Q: What does AM05 give for monoclinic NaGaHfTe4 in #8 (remark: doubtful: it includes the strain energy of another functional's geometry)?
A: The ΔE_f is -0.57 eV atom⁻¹.

Q: What does HSE06+D3 give for hexagonal Ga2AlB3N6 in #189?
A: The m_e* is 0.88 m₀.

Task: estimate the HSE06 result for trigonal MgCu2Zn3Si2 in #156 (remark: doubtful: it includes the strain energy of another functional's geometry).
Answer: ΔE_f 0.09 eV atom⁻¹

Task: estimate the HSE06 result for hexagonal Sr4PdCuZn2 in #189 (remark: doubtful: it includes the strain energy of another functional's geometry).
Answer: total energy with respect to the P-6m2-ordered phase 1.440 meV atom⁻¹

Task: estimate the PET-OMat-S (machine-learned potential) result for monoclinic K2SrCd2Te4 in #12 ((010) in-plane biaxial strain of -2.4%).
Answer: average volume per atom 36.4 Å³/atom

Task: estimate the LDA result for C2Cl16Si6 in P-1.
Answer: calculated E_g^dir 4.325 eV

Q: What does PBEsol give for Ti4CoNi3 in Cm (Cm order with 25% unlike pairs)?
A: The DOS near E_F (about ±0.4 eV) is 0.845 states/eV per atom and the energy relative to the Cm ordering with 50% unlike pairs is -4.794 meV atom⁻¹.

Task: estimate the PBEsol result for orthorhombic MgP2 in #64.
Answer: m_e* 0.16 m₀

Q: What does vdW-DF2 give for cubic TiTa4Mo in #216?
A: The lowest optical phonon frequency at Γ (imaginary shown as negative) is 49.90 cm^-1.

Task: estimate the LDA result for tetragonal IrPdGe in #129 ((100) in-plane biaxial strain of +1%).
Answer: calculated band gap 0.00 eV

Q: What does WC give for rhombohedral CsIrF6 in #166?
A: The net spin moment is 0.25 μ_B/atom.

Q: What does rev-vdW-DF2 give for triclinic AlSe2 in #2?
A: The average volume per atom is 25.8 Å³/atom.